With DFT (r2SCAN), we obtain for cubic Be2RuH6 [Fm-3m] (remark: doubtful) a me* of 0.73 m0. Calculations on cubic BaSrAuBi [F-43m] with DFT (LDA) yield a me* of 0.10 m0. With DFT (r2SCAN), we obtain for HgZn3SeTe3 [Pmm2] a me* of 0.08 m0. Calculations on monoclinic Cd2Si2P3As [C2] with mTASK yield a me* of 0.35 m0. Calculations on Sr6S5Te [C2/m] with DFT (PBEsol) (remark: doubtful) yield a me* of 0.40 m0. With DFT (PBEsol), we obtain for rhombohedral Cd4PbS5 [R3m] a me* of 0.22 m0. Calculations on KRhS2 [P-3m1] with TASK yield a me* of 0.59 m0. With hybrid DFT (HSE06), we obtain for monoclinic Ba2SrMgZn2Se6 [C2/m] a me* of 0.41 m0.